Calculated properties

We ran DD-PBE0 on HSE06 geometries on vanadium (V, which isn't a vacancy) on Ge's site in rutile GeO2 (P42/mnm) (charge -1, spin 1, about D2h symmetry, nucleus: Ge with 6 O at 1.84 to 1.92 Å, 3.44 Å from the atom with the most spin, mean of 4 alike) and found that its quadrupole coupling eQVzz/h of ⁷³Ge is 24.5 MHz and its net spin on the atom (in its Voronoi cell) is 0.003 electrons.